DFT results

1. pseudowollastonite-type O3SiSr, biaxially strained by -0.5% in the (010) plane: HSE06 calculated E_g 6.44 eV
2. triclinic C10H8BF2N2 (P-1): r2SCAN+D3(BJ) (remark: doubtful: so small a gap may close between the k-points) calculated E_g 0.03 eV
3. orthorhombic Co3Mn3Ni2 (Immm): PBEsol calculated E_g 0.00 eV
4. monoclinic AlCuTi2 (P21/m), ε_[100] = -2.4%, uniaxial: PBEsol calculated E_g 0.00 eV